Computed values

* Y in place of Hf paired with a vacancy of O at the 180° domain wall on (100) in polar orthorhombic (Pca21) HfO2, with the tetragonal pattern reversed and the polar layers in register, charge +1, defect at (0, 0, 0) and (0.25, -0.25, -0.25) of the non-polar parent's cell, 3-fold O site, one defect per 51 Å² of wall: r2SCAN+rVV10 (remark: the defect changes its form as the wall passes) d$_{min}$(Y) at the lowest-energy domain-wall site 2.12 Å, Bader charge of Y at its most stable site at the domain wall 2.23 e, minimum Y bond length in the lower-energy domain 2.11 Å, AIM charge of Y (Bader partitioning) in the domain of lowest energy 2.23 e